Simulation summary

Compound & Case & Functional & Remark & Result \\
\hline
V_O near the a-HfO$_2$/a-SiO$_2$ interface & at a depth of 0.3 Å in amorphous HfO$_2$ from interface 1, with 1 Hf and 1 Si nearest neighbors & HSE06 & one site in one model; a metastable level; a lower structure may be missing; this method missed its lab check & (+2/+1) charge transition level above the VBM of amorphous HfO$_2$ 3.99 eV; trap level (+2/+1) below E$_C$ of a-HfO$_2$ 1.56 eV; (+2/+1) charge transition level above the VBM of amorphous SiO$_2$ 4.83 eV; trap level (+2/+1) below E$_C$ of a-SiO$_2$ 2.65 eV \\
gaseous Zr(OMe)4 & name: tetramethoxozirconium & ωB97M-V//ωB97X-D3(BJ) & not checked against measurements & vertical ionization potential 9.69 eV; IP_ad 9.00 eV \\
reaction RuO(Cp)* → Ru(Cp)* + O* on Ru(10-11) & - & rev-vdW-DF2 & - & transition-state Ru–O bond length for the bond being broken 2.47 angstrom; ν$_{imag}$ of the transition state (magnitude, slab frozen) 130 cm-1; net adsorbate charge at the transition state from Bader analysis -0.59 e; ZPE correction to E$_a$,fwd -0.02 eV \\
mono-H-terminated Si(100)-(2×1) (one H bonded to each dimer atom) & etch step Br2(g) → Br (on its neighbour Si) + Br (on the site's own Si), with the surface's Si-Si parted (the first reaction of Br2 near the Si-Si back bond of (*Si)2(*SiH)SiH), 1.18 nm² supercell & rev-vdW-DF2//r2SCAN+rVV10 & not checked against measurements & E$_{ads}$ of the reactant prior to reaction (more negative = stronger binding) -0.39 eV; reaction energy ΔE$_r$ from the isolated reactants to the product -2.44 eV \\
wurtzite GaN doped with 16.7% La on the cation sites & (0001)-oriented film at +3% epitaxial strain, biaxial, one Ga$_{40}$La$_8$N$_{48}$ special quasirandom structure, uniform switching through the hexagonal layered (h-BN-type) phase & r2SCAN+rVV10 & not checked against measurements & ferroelectric switching barrier 361.6 meV per formula unit; total energy change on polarization reversal with the dopant configuration frozen 5.6 meV per formula unit; half the switched polarization along c 108.8 μC/cm2 \\
beta-palladium hydride & DFT-r2SCAN optimised crystal structure & PBEsol + Boltzmann transport with a constant relaxation time & the same calculation in r2SCAN missed its lab check on Hall coefficients for a constant mean free path; the lattice has imaginary phonons at 295 K in one or more functionals & weak-field ordinary Hall coefficient at 295 K -0.787 ×10⁻¹⁰ m³/C \\
gaseous Fe(C6H6)⁺ & cation of: (benzene)iron & ωB97M-V//ωB97X-D3(BJ) & a structure keeps a stray imaginary mode & lowest-energy spin multiplicity 4 \\
Ga in place of one Ru atom 4.3 Å below the Al-terminated RuAl(100) surface & - & rev-vdW-DF2 & this method missed its lab check on pure metals & ΔE for host + GaH$_3$(g) → host with Ga in place of one Ru + 3/2 H$_2$(g) + Ru(s) -1.06 eV \\
Si$_{22}$C$_{22}$O$_{33}$H$_{66}$ model of organosilicate glass (SiCOH) with a methyl-to-silicon ratio of 1 & reaction Si-CH3 + H2O → Si-OH + CH4 of one molecule with one Si-CH3 bond, attack at the Si of one SiO3C1 unit, 1.84 Å bond taken as typical, leaving C attached to 3 H and 1 Si at 109°, 112° and 112° to this bond & rev-vdW-DF2 on r2SCAN+rVV10 geometries & not checked against measurements; the glass is a bond-switching model & energy of the unreacted molecule adjacent to the bond vs. the isolated molecule and guest-free glass -0.19 eV \\
wurtzite GaN with Si on 6.25% of the cation sites and compensating vacancies on 2.08% of the cation sites & stress-free, one quasi-random Ga44Si3N48 cell & PBEsol & not checked against measurements & cell length a 3.167 angstrom; c-axis length 5.165 angstrom \\
SiH$_2$(GeH$_3$)-GeH$_3$ + HF$_2$⁻ + NH$_4$⁺ reaction (aqueous, Si-Ge cleavage, SiGe cluster model) & 3 extra explicit H2O, [preassociated etchant] = 1 M, associative mechanism & ωB97M-V/SMD//B3LYP-D4 & this method missed its lab check; no saddle was found, so a constrained structure stands in for it & electronic energy of the second saddle point (Si-Ge breaking) relative to the separated-reactant asymptote 40.2 kJ mol⁻¹; electronic energy of the third transition state relative to the separated reactants (Si-F forms and H transfer) 40.2 kJ/mol \\
amorphous SiO$_2$ surface with an OH density of 4.1 nm⁻² & reaction O-H* + SiPh(OMe)3 → O-SiPh(OMe)2* + MeOH (first ligand exchange), 1.45 nm² supercell & rev-vdW-DF2//r2SCAN+rVV10 & r2SCAN+rVV10 missed its lab check on barriers; one patch of a glass that a learned potential made & activation barrier from the adsorbed state 1.34 eV; transition-state energy relative to the separated reactants -0.04 eV; reverse barrier from the adsorbed products 1.15 eV; energetic span of the reaction path, desorption included (largest rise from any state to a later one) 1.34 eV \\